Simulation summary

V<sub>3</sub>GeO<sub>8</sub> in C2 / r2SCAN / magnetization M 0.25 μB/atom
Cr<sub>2</sub>S<sub>3</sub> in R-3, +2.4% uniaxial strain along [0001] / PBEsol+U / magnetization M 0.00 μB/atom
ZnFeO<sub>2</sub> in P4/mmm, on the lattice of CdFeO2 / LDA / magnetization M 0.76 μB/atom
MnCoPd<sub>3</sub>Ni<sub>3</sub> in P-4m2 / PBEsol (remark: not the ground state) / magnetization M 0.04 μB/atom
MoCoNi<sub>2</sub> in Pmmm, on the lattice of MnCoNi2 / rev-vdW-DF2 / magnetization M 0.00 μB/atom
CrVS<sub>4</sub> in P-6m2, -1.5% biaxial strain in the (0001) plane / PBE+D3(BJ) / magnetization M 0.09 μB/atom
cubic CaRuO<sub>3</sub> in Pm-3m / PBE (remark: not the ground state; doubtful) / magnetization M 0.34 μB/atom
MnCoPtPd in Pmmm / r2SCAN / magnetization M 1.65 μB/atom
MnFeGe4 in I422 / PBE / magnetization M 0.42 μB/atom
TlMnF3 in Pm-3m / r2SCAN (remark: not the ground state) / magnetization M 1.00 μB/atom
ordered Ta<sub>0.5</sub>Nb<sub>2.5</sub>Co<sub>5</sub>C<sub>2</sub> in P4/m / PBE / magnetization M 0.36 μB/atom
SrSnCrNbO6 in F-43m / PBE (remark: not the ground state) / magnetization M 0.30 μB/atom